Calculated properties

Task: estimate the HSE06 result for ordered CdTe0.5S0.5 [No. 115].
Answer: calculated Eg^dir 1.38 eV and calculated band gap in the presence of spin-orbit coupling 1.15 eV

Q: What does r²SCAN give for Si5O4N4 [Pmn21]?
A: The volume is 13 Å3/atom.

Q: What does r²SCAN give for HoNi4Zn [F-43m]?
A: The compression modulus is 156 GPa.

Q: What does LDA give for Co7Ba2As24 [No. 148]?
A: The modulus of rigidity (G) is 78 GPa and the elastic modulus (E) is 191 GPa.

Task: estimate the r²SCAN result for GaCuNiGe [No. 26].
Answer: net spin moment 0.0 Bohr magnetons per atom

Task: estimate the the study of doping limits (r²SCAN+rVV10, against HSE06's band edges) result for K2MgGeTe4 [I-42m].
Answer: p-type pinning energy relative to the VBM 0.23 eV, n-type doping limit (E_CBM − EF) -0.27 eV and larger of the n-type and p-type doping limits 0.23 eV

Q: What does GGA-PBEsol give for WTaHf3Si3N [No. 162]?
A: The D_calc is 12.44 g/cm^3, the signed distance to the hull of all other phases (positive above) is -22 meV per atom and the DOS at EF is 0.55 per eV per atom.

Task: estimate the r²SCAN result for AlCo14 (0 0 1) [No. 136].
Answer: surface energy 2.2 J/m^2

Task: estimate the r²SCAN+rVV10 result for Sn2Ti2Y2KRbO12 [No. 4].
Answer: volume 13 Å3/atom

Q: What does HSE06 give for W3ZrO8 [No. 186]?
A: The calculated Eg^dir is 2.06 eV and the calculated band gap in the presence of spin-orbit coupling is 1.99 eV.

Task: estimate the GGA-PBEsol result for ordered NiGe0.5Si0.5 [No. 11].
Answer: calculated VBM–CBM gap 0.0 eV

Task: estimate the r²SCAN result for BeZnO2 [No. 33].
Answer: calculated Eg^dir 3.54 eV